DFT results

At the DFT-r2SCAN level, a Zn atom (bonded to 4 O; to 5 O without the defect; 2.64 Å from the defect) at interstitial H (charge -1; as H on metal; nearest metals Zn at 1.8 Å, Zn at 1.8 Å, Zn at 2.6 Å, Zn at 2.8 Å and Zn at 2.8 Å) in amorphous Ga-Zn oxide (Ga:Zn = 1:5) (remark: not checked against measurements; a learned potential made the glass; usually not the lowest form at this charge; without the cell's charged background, about 0.2 eV higher per unit of positive charge; with the core hole its sign may differ) shows an initial-state chemical shift of the Zn 1s binding energy from its mean in the defect-free film of -0.02 eV and an initial-state contribution to the Zn 1s binding energy shift, referenced to the same atom with no defect present of 0.11 eV.

At the DFT-r2SCAN level, a Zn atom (bonded to 4 O; 3.69 Å from the defect) at interstitial H (charge -1; as a hydroxyl; nearest metals Zn at 2.6 Å, Zn at 2.7 Å, Zn at 2.9 Å, Ga at 3.0 Å and In at 3.2 Å) in amorphous In-Ga-Zn oxide (In:Ga:Zn = 1:3:6) (remark: not checked against measurements; a learned potential made the glass; it may ionize in a larger cell; metals trap two of the electrons, and in HSE06 such forms are almost never as stable as charge +1; without the cell's charged background, about 0.2 eV higher per unit of positive charge; with the core hole its sign may differ) shows an initial-state chemical shift of the Zn 1s binding energy from its mean in the defect-free film of -0.42 eV and an initial-state contribution to the Zn 1s binding energy shift, referenced to the same atom with no defect present of 0.00 eV.

At the DFT-r2SCAN level, a Zn atom (bonded to 4 O; 3.69 Å from the defect) (the higher in shift of 2 such) at an O vacancy (charge 0; the missing O was bonded to 1 In and 3 Zn; nearest metals Zn at 1.5 Å, In at 1.9 Å, Zn at 2.3 Å, Zn at 2.5 Å and Zn at 3.7 Å) in amorphous In-Ga-Zn-O (In:Ga:Zn = 2:1:2) (remark: not checked against measurements; a learned potential made the glass; with the core hole its sign may differ) shows an initial-state chemical shift of the Zn 1s binding energy from its mean in the defect-free film of 0.17 eV and an initial-state contribution to the Zn 1s binding energy shift, referenced to the same atom with no defect present of -0.08 eV.

According to DFT-r2SCAN, a Zn atom (bonded to 4 O; 3.82 Å from the defect) at an O vacancy with one H 2.3 Å away (charge -1; as H on metal; the missing O was bonded to 1 In and 3 Zn; the metals nearest to the vacant site are In at 1.9 Å, Zn at 2.0 Å, Zn at 2.2 Å, Zn at 2.2 Å and In at 3.0 Å) in amorphous In-Zn oxide (In:Zn = 1:1) (remark: not checked against measurements; a learned potential made the glass; it may ionize in a larger cell; metals trap two of the electrons, and in HSE06 such forms are almost never as stable as charge +1; without the cell's charged background, about 0.2 eV higher per unit of positive charge; with the core hole its sign may differ) has an initial-state chemical shift of the Zn 1s binding energy from its mean in the defect-free film of -0.42 eV and an initial-state contribution to the Zn 1s binding energy shift, referenced to the same atom with no defect present of 0.00 eV.